crystal	space group	method	remark	result
rhombohedral CsBiTe2	No. 160	B3PW91	-	theoretical Eg 1.96 eV
cubic Ti5Ru3	No. 229	PET-OMat-S (machine-learned potential)	without LO-TO splitting	top zone-centre optical mode 311 cm⁻¹